| Formula | Space group | Case | Functional | Remark | Electron work function [eV] |
|---|---|---|---|---|---|
| SrPtZn | P-6m2 | (11-20) face, 4.3 Å film | PBEsol | - | 3.0 |
| Sc4PtAu2Zn | R-3m | (11-20) surface, 11.7 Å film | HSE06 | - | 3.8 |
| Hf2ZrNbN4 | P-6m2 | (11-20) face, 7.7 Å film | PBEsol | - | 4.0 |
| Pd6NiAl2 | Fmmm | (010) surface, 10.3 Å film | SOGGA | - | 4.8 |
| Hf2PdH2 | I4/mmm | (101) face, 12.2 Å film | r²SCAN+SOC | - | 3.7 |
| Ir5Rh | Amm2 | (110) surface, 6.9 Å film | r2SCAN | - | 5.2 |
| SrCa3Zn2 | P4mm | (110) face, 5.3 Å film | optPBE-vdW | - | 2.9 |
| Ta5Mo4Ni | P4/mmm | (110) face, 9.0 Å film | PBEsol | - | 4.7 |
| RhCo4Ga5 | P4/mmm | (110) face, 8.2 Å film | HSE06 | doubtful | 4.4 |
| SrMgAl4 | P6/mmm | (10-10) surface, 8.0 Å film | r2SCAN | - | 4.4 |
| MoIr5 | C2/m | (010) face, 5.8 Å film | r²SCAN+D3(BJ)-ATM | - | 5.1 |
| SrBiAs | Cmcm | (001) face, 6.5 Å film | r2SCAN | - | 3.8 |